| formula | space group | case | theory | remark | result |
|---|---|---|---|---|---|
| h-boron nitride | - | defect pair of interstitial hydrogen and carbon at the boron position (H(i)–C(B)) | r2SCAN | - | binding energy for C(B)^{+} + H(i)^{+} -> (C(B)–H(i))^{2+} (positive if bound) -0.80 eV; binding energy for C(B)^{+} + H(i)^{-} -> (C(B)–H(i))^{0} (positive if bound) 2.52 eV |
| β-silicon carbide | - | defect pair of boron at the silicon position and boron at the carbon position (BSi–BC) | HSE06 | - | binding energy for B(C)^{+} + B(Si)^{0} -> (B(C)–B(Si))^{+} (positive if bound) 1.63 eV; binding energy for B(C)^{0} + B(Si)^{0} -> (B(C)–B(Si))^{0} (positive if bound) 1.76 eV; binding energy for B(C)^{0} + B(Si)^{-} -> (B(C)–B(Si))^{-} (positive if bound) 0.64 eV; binding energy for B(C)^{-} + B(Si)^{-} -> (B(C)–B(Si))^{2-} (positive if bound) -0.53 eV |
| C | Fd-3m | S on C's site next to S on C's site | r2SCAN | - | binding energy for S(C)^{+} + S(C)^{+} -> (S(C)–S(C))^{2+} (positive if bound) -0.02 eV; binding energy for S(C)^{0} + S(C)^{+} -> (S(C)–S(C))^{+} (positive if bound) 1.12 eV; binding energy for S(C)^{0} + S(C)^{0} -> (S(C)–S(C))^{0} (positive if bound) 1.81 eV; binding energy for S(C)^{-} + S(C)^{0} -> (S(C)–S(C))^{-} (positive if bound) 2.74 eV; binding energy for S(C)^{-} + S(C)^{-} -> (S(C)–S(C))^{2-} (positive if bound) 2.77 eV |
| anatase TiO2 | I41/amd | vacancy of O next to a vacancy of Ti | HSE06 | - | binding energy for V(O)^{2+} + V(Ti)^{4-} -> (V(O)–V(Ti))^{2-} (positive if bound) 1.47 eV |
| IGZO | P2/m | defect pair of interstitial fluorine and hafnium at the indium position (F(i)–Hf(In)), an ordered alloy | HSE06 | Hf_In–F_i can rearrange into a lower defect; F_i can rearrange into a lower defect | binding energy for Hf(In)^{+} + F(i)^{-} -> (Hf(In)–F(i))^{0} (positive if bound) 0.34 eV |
| monoclinic HfO2 | P21/c | N on O's site next to interstitial Li | HSE06 | some electrons of N_O–Li_i(-2) may be the host's own; some electrons of Li_i(-1) may be the host's own | binding energy for N(O)^{-} + Li(i)^{-} -> (N(O)–Li(i))^{2-} (positive if bound) -0.04 eV |
| monoclinic zirconia | - | defect pair of silicon at the zirconium position and magnesium at the zirconium position (SiZr–MgZr) | HSE06 | the host may rearrange around Mg_Zr–Si_Zr(0) | binding energy for Mg(Zr)^{0} + Si(Zr)^{0} -> (Mg(Zr)–Si(Zr))^{0} (positive if bound) 1.02 eV |
| beta-Ga2O3 | C2/m | S on O's site next to Ti on Ga's site | HSE06 | S_O–Ti_Ga(+5) may not be converged; S_O(+4) may not be converged; the host may rearrange around S_O(+4) | binding energy for S(O)^{4+} + Ti(Ga)^{+} -> (S(O)–Ti(Ga))^{5+} (positive if bound) -1.28 eV |